| formula | symmetry | functional | remark | E_form [eV atom⁻¹] |
|---|---|---|---|---|
| orthorhombic Na₂TaNbO₆ | Imm2 | LDA | doubtful: it includes the strain energy of another functional's geometry | -2.89 |
| Sc3Co6ZnIn2 | C2/m | r2SCAN+rVV10 | - | -0.10 |
| trigonal TaSn₃S₄Se₄ | P3m1 | rev-vdW-DF2 | doubtful: it includes the strain energy of another functional's geometry | -0.54 |
| orthorhombic WTi₂Si₆ | C222 | SCAN | doubtful: it includes the strain energy of another functional's geometry | -0.45 |
| cubic RuCu₂Ti | F-43m | r2SCAN | - | -0.13 |
| trigonal SnTi₂Te₆ | P-31m | r2SCAN+rVV10 | - | -0.56 |
| cubic CrMn₂Ni | Fm-3m | LDA | doubtful | 0.14 |
| AlGa3GeSb2Te | Cm | MACE-MPA-0 (machine-learned potential) | - | -0.16 |
| WMoPt2 | P4/mmm | HSE06 | doubtful: it includes the strain energy of another functional's geometry | -0.24 |
| tetragonal Ta₈Cd | I4/mmm | PET-OMat-S (machine-learned potential) | - | 0.10 |
| monoclinic Sr₂In₂O₂Te₃ | C2/m | PBEsol | - | -1.40 |
| cubic AuSnBi | F-43m | PBEsol | - | -0.09 |
| monoclinic Sr₂Al₃GaS₄Se₄ | Pm | rev-vdW-DF2 | doubtful: it includes the strain energy of another functional's geometry | -1.37 |
| Mg2Pd2Sn | Immm | BEEF-vdW | - | -0.50 |
| TaSi5C6 | P3m1 | PET-OMAD-S (machine-learned potential) | - | -0.14 |
| tetragonal TiTaSb | I4/mmm | WC | doubtful: it includes the strain energy of another functional's geometry | -0.36 |
| cubic Ge₃As₄ | P-43m | PBEsol | - | 0.02 |
| trigonal MgHg₂Zn₅Te₈ | P3m1 | PET-OMAD-S+D3(BJ) (machine-learned potential) | - | -0.28 |
| rhombohedral silver aluminum disulfide (AgAlS₂) | R3m | RPA@r2SCAN | - | -0.96 |
| CsAgMgTe2 | I-4m2 | r2SCAN | - | -0.96 |
| monoclinic Ga₄AlP₂Sb₃ | Cm | HSE06 | - | -0.34 |
| hexagonal SrCuSi | P6₃/mmc | r2SCAN+SOC | - | -0.39 |
| tetragonal Au₂HgPbTe₄ | I-42m | MACE-MPA-0 (machine-learned potential) | - | -0.12 |
| CuAl2Si | P63/mmc | WC | - | 0.14 |
| Ti5Ge | Cmmm | PET-OMAD-S (machine-learned potential) | - | -0.30 |
| monoclinic La₂TaNbSe₈ | C2 | rev-vdW-DF2 | doubtful: it includes the strain energy of another functional's geometry | -1.18 |
| orthorhombic YWO₄ | Cmmm | LDA | doubtful: it includes the strain energy of another functional's geometry | -3.04 |
| tetragonal TiTaO₄ | I4₁md | AM05 | doubtful: it includes the strain energy of another functional's geometry | -2.81 |
| Ga3AlSb4 | Amm2 | mBEEF | - | -0.22 |
| Ta3WN4 | P-6m2 | PBEsol | - | -1.06 |
| kesterite Cu₂NiGeS₄ | - | PET-OMat-S (machine-learned potential) | - | -0.33 |
| trigonal CaCu₂AgZn₂ | P-3m1 | r2SCAN+rVV10 | - | -0.11 |